Calculations on the reaction Ru(EtCp)(dmpd)* + O* → Ru(cyclo[C(CH2CH3)CCHCHCH])(dmpd)* + OH* on Ru(10-15) precovered with 5.9 O per nm² (1.69 nm² cell, dmpd: 2,4-dimethylpentadienyl) with rev-vdW-DF2 (remark: this method missed its lab check on clean surfaces' barriers; the barrier may be far too high, as the path may not begin at the reactant's lowest pose; the layer rearranges into a higher form than its reference, and a lower one may exist; the search may have missed a lower arrangement of the layer; the clean surface was searched harder than the layer; the clean surface's cell may differ in width; it binds differently on the clean surface) yield a ΔEa,app (covered − clean), with gas-phase reference states of 1.99 eV.
Calculations on the reaction RhCp(CO)2* → Rh(CO)2* + (Cp)* on Rh(111) precovered with 5.7 CO per nm² (1.57 nm² cell) with optB88-vdW//rev-vdW-DF2 (remark: the same calculation in rev-vdW-DF2 missed its lab check on clean surfaces' barriers; DFT didn't follow the whole path; the clean surface's value is doubtful) yield a ΔEa,app (covered − clean), with gas-phase reference states of -0.05 eV.
With optB88-vdW//rev-vdW-DF2, we obtain for MoCl5* + Al* → MoCl4* + AlCl* over Mo(321) at an Al precoverage of 5.4 per nm² (1.11 nm² cell) (remark: the same calculation in rev-vdW-DF2 missed its lab check on clean surfaces' barriers; the clean surface was searched harder than the layer) a ΔEa,app (covered − clean), with gas-phase reference states of 2.04 eV.
With RPBE//rev-vdW-DF2, we obtain for CH3OH* dissociation to CH2OH* and H* on the Ir(211) surface with 1.6 preadsorbed EtCp ligands per nm² (1.82 nm² cell) (remark: the barrier may be too high, as the path starts above the reactants' lowest state; the clean surface's cell may differ in width) a ΔEa,app (covered − clean), with gas-phase reference states of 0.19 eV.